Simulation summary

Formula	Space group	Method	Remark	Cell volume per atom [Å^3/atom]
CdFeCr$_{4}$S$_{8}$	F$\bar{4}$3m	MACE-MPA-0 (machine-learned potential)	not the ground state	18.7